DFT results

Our DFT code (r²SCAN) predicts that cubic-phase BN containing 10^18.5 Be atoms/cm³ after growth at 1600 °C with anion share 1 (remark: an upper limit) has a decimal logarithm of the compensation charge density in cm⁻³ of 12.
Our DFT code (r²SCAN) predicts that SnS doped to 10^18.63 cm⁻³ with sodium and grown at 300 °C with the anion chemical potential a fraction 1 of the way from the anion-poor to the anion-rich limit (remark: an upper limit) has a decimal logarithm of the compensation charge density in cm⁻³ of 12.
VASP (PBEsol) gives magnesium-doped CuAlO2 with a dopant concentration of 10^15.8 cm⁻³, annealed at 775 °C after growth at 1100 °C, an anion share of 1, a copper share of 0.5 and a hydrogen partial pressure of 10^−2 bar (remark: hydrogen from H2 or its compound with the anion, whichever gives it the lower chemical potential) a decimal logarithm of the compensation charge density in cm⁻³ of 16.72.
HSE06 (33% exact exchange in cubic BN) defect energies in mass action gives BAs, doped with 10^18.85 cm⁻³ Be, grown at 900 °C with anion share 0.5 and 10^−1 bar of hydrogen, annealed at 700 °C (remark: an upper limit) a decimal logarithm of the compensation charge density in cm⁻³ of 12.
VASP (PBEsol) predicts that ZnTe doped to 10^17 cm⁻³ with phosphorus and grown at 700 °C with the anion chemical potential a fraction 0.5 of the way from the anion-poor to the anion-rich limit (remark: an upper limit) has a decimal logarithm of the compensation charge density in cm⁻³ of 12.
VASP (PBEsol) gives WS2 doped to 10^20.4 cm⁻³ with niobium and grown at 950 °C with the anion chemical potential a fraction 0.85 of the way from the anion-poor to the anion-rich limit (remark: an upper limit) a decimal logarithm of the compensation charge density in cm⁻³ of 12.
VASP (PBEsol) predicts that 450 °C-annealed ZnTe with a MgTe content of 5% and phosphorus doping of 10^18 cm⁻³ (growth conditions: 500 °C, anion share 0, 10^−1 bar hydrogen) (remark: an upper limit) has a decimal logarithm of the compensation charge density in cm⁻³ of 12.
Our DFT code (r²SCAN) gives Ge:Ga ([Ga] = 10^20.41 cm⁻³) grown at 900 °C (remark: an upper limit) a decimal logarithm of the compensation charge density in cm⁻³ of 12.
Our DFT code (r²SCAN) predicts that GaAs grown in a hydrogen ambient (10^−1 bar, 600 °C, anion share 0.2) with Zn at a doping level of 10^19.3 cm⁻³ and given a post-growth anneal at 400 °C (remark: an upper limit) has a decimal logarithm of the compensation charge density in cm⁻³ of 12.
Our DFT code (r²SCAN) predicts that SiGe grown at 800 °C with 28% Ge and B doping of 10^20 cm⁻³ (remark: an upper limit) has a decimal logarithm of the compensation charge density in cm⁻³ of 12.
VASP (PBEsol with hybrid band edges) gives SnSe doped to 10^15.3 cm⁻³ with potassium and grown at 320 °C with the anion chemical potential a fraction 1 of the way from the anion-poor to the anion-rich limit (remark: an upper limit) a decimal logarithm of the compensation charge density in cm⁻³ of 12.
HSE with exchange set by host (25% Si, 33% Ge) predicts that SiGe grown at 580 °C with 5% Ge and In doping of 10^16.1 cm⁻³ (remark: an upper limit) has a decimal logarithm of the compensation charge density in cm⁻³ of 12.
VASP (PBEsol with hybrid band edges) predicts that InSe with a GaSe content of 40% and cadmium doping of 10^16.7 cm⁻³, for a growth temperature of 650 °C and an anion share of 1 has a decimal logarithm of the compensation charge density in cm⁻³ of 16.69 and a log10 of the solid solubility limit in atoms/cm³ of 17.43.
HSE (25% exact exchange in Si, 33% in Ge) defect energies with mass action gives Si:Ga ([Ga] = 10^19.3 cm⁻³) grown at 900 °C (remark: an upper limit) a decimal logarithm of the compensation charge density in cm⁻³ of 12.
Our DFT code (r²SCAN) gives GaAs doped to 10^18.7 cm⁻³ with beryllium and grown at 900 °C with the anion chemical potential a fraction 0 of the way from the anion-poor to the anion-rich limit (remark: an upper limit) a decimal logarithm of the compensation charge density in cm⁻³ of 12.
VASP (PBEsol) gives C-doped WS2 (10^17 cm⁻³) grown at 900 °C with an anion share of 1 (remark: an upper limit) a decimal logarithm of the compensation charge density in cm⁻³ of 12.
VASP (PBEsol) gives WS2 with 5% WSe2, doped with 10^20.7 cm⁻³ Nb, grown at 1100 °C with anion share 0.65 (remark: an upper limit) a decimal logarithm of the compensation charge density in cm⁻³ of 12.
VASP (PBEsol) predicts that GeO2 grown in a hydrogen ambient (10^0 bar, 950 °C, anion share 1) with Al at a doping level of 10^15 cm⁻³ and given a post-growth anneal at 950 °C (remark: hydrogen from H2 or its compound with the anion, whichever gives it the lower chemical potential; an upper limit) has a decimal logarithm of the compensation charge density in cm⁻³ of 12.
Our DFT code (r²SCAN) predicts that GaSb with an AlSb content of 10% and cadmium doping of 10^19 cm⁻³, for a growth temperature of 525 °C and an anion share of 0.45 (remark: an upper limit) has a decimal logarithm of the compensation charge density in cm⁻³ of 12.
Our DFT code (r²SCAN) predicts that MoS2, doped with 10^19.3 cm⁻³ P and 10^16.6 cm⁻³ O, grown at 1100 °C with anion share 0.55 and 10^−4 bar of hydrogen, annealed at 600 °C (remark: hydrogen from H2 or its compound with the anion, whichever gives it the lower chemical potential; an upper limit) has a decimal logarithm of the compensation charge density in cm⁻³ of 12.
VASP (PBEsol with hybrid band edges) predicts that Cu2O doped to 10^17 cm⁻³ with nitrogen and grown at 630 °C with the anion chemical potential a fraction 0 of the way from the anion-poor to the anion-rich limit has a decimal logarithm of the compensation charge density in cm⁻³ of 17.5.
VASP (PBEsol with hybrid band edges) predicts that WSe2 grown in a hydrogen ambient (10^−3.5 bar, 900 °C, anion share 0.3) with As at a doping level of 10^17.1 cm⁻³ and given a post-growth anneal at 425 °C (remark: an upper limit) has a decimal logarithm of the compensation charge density in cm⁻³ of 12.
Our DFT code (r²SCAN) gives MoSe2 doped to 10^20.55 cm⁻³ with niobium and grown at 1100 °C with the anion chemical potential a fraction 0.7 of the way from the anion-poor to the anion-rich limit (remark: an upper limit) a decimal logarithm of the compensation charge density in cm⁻³ of 12.
VASP (PBEsol with hybrid band edges) gives WSe2, doped with 10^20.7 cm⁻³ Nb, grown at 1100 °C with anion share 0.6 (remark: an upper limit) a decimal logarithm of the compensation charge density in cm⁻³ of 12.